Computed values

[revTPSS] orthorhombic WNb2Ta3 in No. 65 (remark: doubtful: it includes the strain energy of another functional's geometry): E_mix (ref. Nb5W and Ta5W, both Cmmm) = -7.578 meV/atom